First-principles data

[r2SCAN meta-GGA] hexagonal Zr2PN [No. 194]: Zr 4d PDOS at E_F (states/eV/Zr atom) = 0.24, P 3p PDOS at E_F (states/eV/P atom) = 0.029, N 2p PDOS at E_F (states/eV/N atom) = 0.026
[r2SCAN meta-GGA] tetragonal La2Pd4GeSi3 [No. 115]: La 5d PDOS at E_F (states/eV/La atom) = 0.74, La 4f PDOS at E_F (states/eV/La atom) = 0.085, Pd 4d PDOS at E_F (states/eV/Pd atom) = 0.28, Ge 4s PDOS at E_F (states/eV/Ge atom) = 0.073, Ge 4p PDOS at E_F (states/eV/Ge atom) = 0.29, Si 3p PDOS at E_F (states/eV/Si atom) = 0.50
[r2SCAN meta-GGA] tetragonal Ta3Nb4In [No. 123]: Ta 5d PDOS at E_F (states/eV/Ta atom) = 0.86, Nb 4d PDOS at E_F (states/eV/Nb atom) = 1.03, In 5s PDOS at E_F (states/eV/In atom) = 0.079, In 5p PDOS at E_F (states/eV/In atom) = 0.39
[r2SCAN+U] CsNpI6 [R-3m]: Np 6d PDOS at E_F (states/eV/Np atom) = 0.035, Np 5f PDOS at E_F (states/eV/Np atom) = 0.14, I 5p PDOS at E_F (states/eV/I atom) = 0.54
[r2SCAN meta-GGA] monoclinic RbMg(CO3)2 [No. 15]: C 2p PDOS at E_F (states/eV/C atom) = 0.001, O 2p PDOS at E_F (states/eV/O atom) = 0.21
[r2SCAN meta-GGA] MoRu2 [C2/m]: Mo 4d PDOS at E_F (states/eV/Mo atom) = 0.80, Ru 4d PDOS at E_F (states/eV/Ru atom) = 0.61
[r2SCAN+rVV10] monoclinic Y4In3Te8 [No. 12]: Y 4d PDOS at E_F (states/eV/Y atom) = 0.67, In 5s PDOS at E_F (states/eV/In atom) = 0.65, In 5p PDOS at E_F (states/eV/In atom) = 0.14, Te 5s PDOS at E_F (states/eV/Te atom) = 0.016, Te 5p PDOS at E_F (states/eV/Te atom) = 0.20
[r2SCAN meta-GGA] orthorhombic Sc3CSb [No. 65]: Sc 3d PDOS at E_F (states/eV/Sc atom) = 0.72, C 2p PDOS at E_F (states/eV/C atom) = 0.059, Sb 5s PDOS at E_F (states/eV/Sb atom) = 0.009, Sb 5p PDOS at E_F (states/eV/Sb atom) = 0.075
[r2SCAN meta-GGA] tetragonal ScHfRhZn [No. 99]: Sc 3d PDOS at E_F (states/eV/Sc atom) = 0.70, Hf 5d PDOS at E_F (states/eV/Hf atom) = 1.06, Rh 4d PDOS at E_F (states/eV/Rh atom) = 0.70, Zn 3d PDOS at E_F (states/eV/Zn atom) = 0.024
[r2SCAN meta-GGA] orthorhombic CaBePu2N4 [No. 63]: Ca 3d PDOS at E_F (states/eV/Ca atom) = 0.021, Pu 6d PDOS at E_F (states/eV/Pu atom) = 0.051, Pu 5f PDOS at E_F (states/eV/Pu atom) = 0.43, N 2p PDOS at E_F (states/eV/N atom) = 0.024
[r2SCAN meta-GGA] monoclinic Sc3Zn4Sn2 [No. 12]: Sc 3d PDOS at E_F (states/eV/Sc atom) = 1.00, Zn 3d PDOS at E_F (states/eV/Zn atom) = 0.011, Sn 5s PDOS at E_F (states/eV/Sn atom) = 0.008, Sn 5p PDOS at E_F (states/eV/Sn atom) = 0.15
[r2SCAN meta-GGA] orthorhombic Rh3Pd2Ga3 [No. 71]: Rh 4d PDOS at E_F (states/eV/Rh atom) = 0.91, Pd 4d PDOS at E_F (states/eV/Pd atom) = 0.73, Ga 4s PDOS at E_F (states/eV/Ga atom) = 0.043, Ga 4p PDOS at E_F (states/eV/Ga atom) = 0.17
[r2SCAN meta-GGA] orthorhombic Ba2AgAu [No. 38]: Ba 5d PDOS at E_F (states/eV/Ba atom) = 0.94, Ag 4d PDOS at E_F (states/eV/Ag atom) = 0.027, Au 5d PDOS at E_F (states/eV/Au atom) = 0.040
[r2SCAN meta-GGA] orthorhombic Mg4GaAl [No. 38]: Ga 4s PDOS at E_F (states/eV/Ga atom) = 0.083, Ga 4p PDOS at E_F (states/eV/Ga atom) = 0.44, Al 3p PDOS at E_F (states/eV/Al atom) = 0.43
[r2SCAN meta-GGA] rhombohedral Ag3ScSb3Se8 [No. 166]: Ag 4d PDOS at E_F (states/eV/Ag atom) = 0.12, Sc 3d PDOS at E_F (states/eV/Sc atom) = 0.16, Sb 5s PDOS at E_F (states/eV/Sb atom) = 0.18, Sb 5p PDOS at E_F (states/eV/Sb atom) = 0.057, Se 4p PDOS at E_F (states/eV/Se atom) = 0.30
[r2SCAN meta-GGA] tetragonal GeV4Se8 [No. 119]: Ge 4s PDOS at E_F (states/eV/Ge atom) = 0.11, Ge 4p PDOS at E_F (states/eV/Ge atom) = 0.080, V 3d PDOS at E_F (states/eV/V atom) = 1.01, Se 4p PDOS at E_F (states/eV/Se atom) = 0.093
[r2SCAN meta-GGA] orthorhombic Ni5Rh6Pt [No. 65]: Ni 3d PDOS at E_F (states/eV/Ni atom) = 0.95, Rh 4d PDOS at E_F (states/eV/Rh atom) = 1.17, Pt 5d PDOS at E_F (states/eV/Pt atom) = 0.78
[r2SCAN meta-GGA] TiCr2 [Fd-3m]: Ti 3d PDOS at E_F (states/eV/Ti atom) = 0.30, Cr 3d PDOS at E_F (states/eV/Cr atom) = 0.47
[r2SCAN+rVV10] rhombohedral Y8SnGe3Te4 [No. 166]: Te 5p PDOS at E_F (states/eV/Te atom) = 0.055
[r2SCAN meta-GGA] monoclinic MgRh6Zn [No. 12]: Rh 4d PDOS at E_F (states/eV/Rh atom) = 0.76, Zn 3d PDOS at E_F (states/eV/Zn atom) = 0.022
[r2SCAN meta-GGA] tetragonal Zr2Ti5Co2Zn [No. 127]: Zr 4d PDOS at E_F (states/eV/Zr atom) = 1.09, Ti 3d PDOS at E_F (states/eV/Ti atom) = 1.12, Co 3d PDOS at E_F (states/eV/Co atom) = 0.38, Zn 3d PDOS at E_F (states/eV/Zn atom) = 0.020
[r2SCAN meta-GGA] cubic ZrCu2Zn [No. 225]: Zr 4d PDOS at E_F (states/eV/Zr atom) = 0.71, Cu 3d PDOS at E_F (states/eV/Cu atom) = 0.092, Zn 3d PDOS at E_F (states/eV/Zn atom) = 0.009
[r2SCAN+rVV10] trigonal MnTi4S8 [No. 164]: Mn 3d PDOS at E_F (states/eV/Mn atom) = 0.26, Ti 3d PDOS at E_F (states/eV/Ti atom) = 0.64, S 3p PDOS at E_F (states/eV/S atom) = 0.051
[r2SCAN meta-GGA] tetragonal ErMn12 [No. 119]: Er 5d PDOS at E_F (states/eV/Er atom) = 0.47, Mn 3d PDOS at E_F (states/eV/Mn atom) = 0.26